Simulation summary

## CuAu2Pd5 (Pbam, orthorhombic)
r2SCAN results
density of states within about 0.4 eV of the Fermi level: 0.980 states/eV per atom

## ordered Sr0.5Ca0.5Ru2Ga5 (C2/m, monoclinic)
rVV10 results
remark: doubtful: it includes the strain energy of another functional's geometry
energy of formation: -0.3 eV per atom

## ordered GaGeTe0.5S0.5 (P2/m, monoclinic)
HSE06+D3(BJ) results
remark: doubtful: it includes the strain energy of another functional's geometry
energy of mixing from GaGeTe and GaGeS in the R-3m structure: -15.72 meV/atom

## Mo10Ta(110) (C2/m, monoclinic), 8.3 Å film
EAM (force field) results
surface energy: 2.6 J/m²

## Sn3Pb3S2Se4(10-10) (P-3m1, trigonal), 7.3 Å film
PBEsol results
surface energy: 0.4 J/m²

## Ag2GeO3 (Cmc21, orthorhombic)
MACE-MPA-0 (machine-learned potential) results
volume: 15 Å³ per atom

## GaSiO3(11-20) (P-31m, trigonal), 9.4 Å film
vdW-DF2 results
theoretical smallest direct gap: 3.221 eV

## Fe8Mo3Nb (P3m1, trigonal), Mn-on-Fe substitution (MnFe) (site 4 of 4), 1 in 24
HSE06 results
remark: doubtful: it includes the strain energy of another functional's geometry
substitution energy: 1.2 eV